With hybrid DFT (HSE06), we obtain for an O-vacancy–2H complex near the interface of an orthorhombic Hf0.5Zr0.5O2(100) layer on amorphous Al2O3 (0.7 Å from interface 1 on the amorphous Al2O3 side) (remark: one site in one model; this method missed its lab check) a transition level above valence band of orthorhombic Hf0.5Zr0.5O2 (+2/0) of 3.84 eV. With hybrid DFT (HSE06), we obtain for an O vacancy with added 2 H near the interface of orthorhombic Hf0.5Zr0.5O2(100) on amorphous SiO2 (5.7 Å into the amorphous SiO2 from interface 1) (remark: one site in one model; a metastable level; this method missed its lab check) a transition level above valence band of orthorhombic Hf0.5Zr0.5O2 (+1/0) of 1.08 eV.